{"formula": "TlScF6", "sg": "R-3", "case": "at 15 GPa", "xc": "HSE06+BSE", "binding energy of the lowest direct exciton [eV]": 1.199, "energy of the lowest bright exciton [eV]": 5.382, "refractive index at 589 nm with excitons": 1.747}
{"formula": "KAgTiF6", "sg": "P312, no. 149", "xc": "HSE06+BSE", "binding energy of the lowest direct exciton [eV]": 2.438, "energy of the lowest bright exciton [eV]": 2.199}
{"formula": "PH2F3", "sg": "Cmcm, no. 63", "case": "P = 1.5 GPa", "xc": "HSE06+BSE", "binding energy of the lowest direct exciton [eV]": 2.935, "energy of the lowest bright exciton [eV]": 5.605, "refractive index at 589 nm with excitons": 1.524}
{"formula": "argyrodite Li6PO5Cl", "xc": "HSE06+BSE", "binding energy of the lowest direct exciton [eV]": 1.002, "energy of the lowest bright exciton [eV]": 6.319, "refractive index at 589 nm with excitons": 1.720}